Simulation summary

- Ga2ZnSiN4 (I-42m), using the ZnGa2GeN4 cell parameters: DFT-PBEsol lowest zone-center optical phonon frequency (negative if imaginary) 175.8 cm-1, direction-averaged optical dielectric constant 5.767, directionally averaged long-wavelength refractive index 2.401, Δn (n_e − n_o) -0.004
- ZnN6 (C2): HISS+SOC lowest zone-center optical phonon frequency (negative if imaginary) 49.13 cm-1
- beta-MoB (Cmcm), -0.8% biaxial strain in the (001) plane: DFT-r2SCAN lowest zone-center optical phonon frequency (negative if imaginary) 212.3 cm-1
- Ga4AlAs3N2 (C2), at 4 GPa: DFT-HSE06 lowest zone-center optical phonon frequency (negative if imaginary) 109.0 cm-1
- HgNa2SiSe4 (I-42m): BLYP lowest zone-center optical phonon frequency (negative if imaginary) 30.29 cm-1
- Zr4AuCu (Cmmm): MACE-MPA-0 (machine-learned potential) lowest zone-center optical phonon frequency (negative if imaginary) 41.42 cm-1
- Rb2NaInF6 (I4/m): DFT-r2SCAN (remark: doubtful) lowest zone-center optical phonon frequency (negative if imaginary) 44.81 cm-1
- ordered Cd0.6Mg0.4S0.8Te0.2 (R3m): PET-MAD-S 1.6 (machine-learned potential) lowest zone-center optical phonon frequency (negative if imaginary) 30.25 cm-1, orientation-averaged phonon thermal conductivity at 300 K 6.746 W/(m·K), κ_L (⊥ c, 300 K) 7.882 W/(m·K), lattice thermal conductivity in the c direction at 300 K 4.474 W/(m·K), mean phonon thermal conductivity κ_ph at 300 K, excluding phonon-isotope scattering 6.968 W/(m·K)